First-principles data

KFePdF6 (space group I4/mmm) by r2SCAN+U → B<sub>0</sub> 85 GPa
HfMn<sub>3</sub>Rh<sub>4</sub> (space group Im-3m) by r2SCAN meta-GGA → B<sub>0</sub> 185 GPa
MgFe<sub>2</sub>Ir<sub>4</sub>Al (space group P4mm) by r2SCAN meta-GGA → B<sub>0</sub> 220 GPa
Y<sub>6</sub>Co<sub>3</sub>Ni (space group Pmn2<sub>1</sub>) by r2SCAN meta-GGA → B<sub>0</sub> 54 GPa
ZrMoN<sub>2</sub> (space group Pnma) by r2SCAN meta-GGA → B<sub>0</sub> 291 GPa
Sr<sub>2</sub>ScO<sub>3</sub>Cl (space group P-42<sub>1</sub>m) by r2SCAN+rVV10 → B<sub>0</sub> 84 GPa
ClF<sub>5</sub> (space group Pnma) by r2SCAN meta-GGA → B<sub>0</sub> 5 GPa
Ni2Mn3O8 (space group C2/m) by r2SCAN meta-GGA → B<sub>0</sub> 161 GPa
MnIrAl (space group P4/mmm) by r2SCAN meta-GGA → B<sub>0</sub> 158 GPa
CeNiAl4 (space group Cmcm) by r2SCAN meta-GGA → B<sub>0</sub> 88 GPa
Cs<sub>3</sub>Mn<sub>2</sub>Se<sub>4</sub> (space group C2/c) by r2SCAN meta-GGA → B<sub>0</sub> 17 GPa
Cu<sub>2</sub>In<sub>2</sub>O<sub>5</sub> (space group Pna2<sub>1</sub>) by r2SCAN meta-GGA → B<sub>0</sub> 145 GPa
AsTe (space group P21/c) by r2SCAN+rVV10 → B<sub>0</sub> 18 GPa
Ag2VO(SO4)2 (space group Cc) by r2SCAN+U+rVV10 → B<sub>0</sub> 48 GPa
LuCr<sub>2</sub>Mo<sub>5</sub>O<sub>12</sub> (space group R3) by r2SCAN+U → B<sub>0</sub> 200 GPa
Ge<sub>5</sub>Si<sub>3</sub>O<sub>16</sub> (space group C2) by r2SCAN meta-GGA → B<sub>0</sub> 20 GPa